DFT results

Crystal & Symmetry & Case & Functional & Remark & Result \\
\hline
AlB2-type B$_{2}$Zr & No. 191 & - & GGA-PBEsol & - & lowest zone-centre optic mode frequency (negative when imaginary) 461.2 cm^-1 \\
YScN2 & P4/mmm & +0.8% uniaxial strain along [110] & PET-MAD-S 1.6 (machine-learned potential) & - & lowest zone-centre optic mode frequency (negative when imaginary) 52.30 cm^-1 \\
tetragonal Al$_{2}$N$_{4}$ScY & No. 123 & - & r2SCAN meta-GGA & - & lowest zone-centre optic mode frequency (negative when imaginary) -287.7 cm^-1 \\
tetragonal PtS & No. 131 & (001)-plane biaxial strain: +2% & GFN1-xTB (tight binding) & doubtful: it relaxed to a cell whose proportions differ from the given one's by over 8% & lowest zone-centre optic mode frequency (negative when imaginary) 76.80 cm^-1 \\
monoclinic Ge$_{3}$Pb$_{2}$Si & No. 8 & - & PET-OMat-S (machine-learned potential) & - & lowest zone-centre optic mode frequency (negative when imaginary) 37.08 cm^-1 \\
cubic perovskite BaF$_{3}$Li & - & [110]–[001] shear strain: +1.5% & MACE-MPA-0+D3(BJ) (machine-learned potential) & - & lowest zone-centre optic mode frequency (negative when imaginary) 126.0 cm^-1 \\
Ta2NbCN2 & P3m1 & - & SevenNet-l3i5 (machine-learned potential) & - & lowest zone-centre optic mode frequency (negative when imaginary) 94.01 cm^-1 \\
rhombohedral AlGaP$_{2}$ & No. 160 & - & GGA-PBEsol & - & lowest zone-centre optic mode frequency (negative when imaginary) 89.46 cm^-1; average high-frequency dielectric constant 9.466 \\
orthorhombic C$_{2}$TaTi & No. 59 & under uniaxial strain of +0.8% in the [100] direction & r2SCAN meta-GGA & - & lowest zone-centre optic mode frequency (negative when imaginary) 119.5 cm^-1 \\
CaSrPt2O6 & P-6m2 & - & MACE-MPA-0 (machine-learned potential) & - & lowest zone-centre optic mode frequency (negative when imaginary) -178.4 cm^-1 \\
tetragonal Pt$_{2}$Si & - & (110)-plane biaxial strain: +1.6% & GGA-PBE & - & lowest zone-centre optic mode frequency (negative when imaginary) 116.2 cm^-1 \\
cubic Al$_{4}$MgS$_{8}$Zn & No. 216 & - & MACE-MPA-0 (machine-learned potential) & - & lowest zone-centre optic mode frequency (negative when imaginary) 121.3 cm^-1 \\
LaAgOS & P3m1 & - & GGA-PBE & - & lowest zone-centre optic mode frequency (negative when imaginary) 15.80 cm^-1 \\
CaGaSiH & P3m1 & - & r2SCAN meta-GGA & - & lowest zone-centre optic mode frequency (negative when imaginary) 153.7 cm^-1 \\
GeSi3 & Pmn21 & +0.75% biaxial strain in the (001) plane & GFN1-xTB (tight binding) & - & lowest zone-centre optic mode frequency (negative when imaginary) 83.36 cm^-1 \\
rhombohedral AlB$_{3}$N$_{2}$P$_{2}$ & No. 160 & - & GFN1-xTB (tight binding) & - & lowest zone-centre optic mode frequency (negative when imaginary) 143.6 cm^-1 \\
tetragonal O$_{8}$Si$_{2}$TaY & No. 119 & [001]–[110] shear strain: +1.5% & GGA-PBEsol & - & lowest zone-centre optic mode frequency (negative when imaginary) 112.3 cm^-1; average high-frequency dielectric constant 4.191; static refractive index n(0) averaged over directions 2.047 \\
2H-GaP & - & (10-10)-plane biaxial strain: -1% & GGA-PBEsol & - & lowest zone-centre optic mode frequency (negative when imaginary) 71.03 cm^-1 \\
orthorhombic BaCaHf$_{2}$O$_{6}$ & No. 25 & in the BaCaTi$_{2}$O$_{6}$ lattice & GGA-PBE & - & lowest zone-centre optic mode frequency (negative when imaginary) 89.68 cm^-1; average high-frequency dielectric constant 4.413; static refractive index n(0) averaged over directions 2.101 \\
cadmoselite (CdSe) & - & uniaxial [0001] strain of +1%, laterally clamped & GGA-PBE & - & lowest zone-centre optic mode frequency (negative when imaginary) 35.63 cm^-1 \\
rhombohedral LiNaO$_{6}$Ta$_{2}$ & No. 155 & - & GGA-PBEsol & - & lowest zone-centre optic mode frequency (negative when imaginary) -136.7 cm^-1 \\
Ga3AlAs4 & I-42m & +1.5% biaxial strain in the (100) plane, other dimensions held & GGA-PBEsol & - & lowest zone-centre optic mode frequency (negative when imaginary) 78.07 cm^-1 \\
trigonal Al$_{2}$AsSb & No. 156 & (0001)-plane biaxial strain: -1% & PET-OMAD-S (machine-learned potential) & - & lowest zone-centre optic mode frequency (negative when imaginary) 57.54 cm^-1 \\
NiCuAl2 & P4mm & - & PET-OMat-S (machine-learned potential) & - & lowest zone-centre optic mode frequency (negative when imaginary) 150.9 cm^-1 \\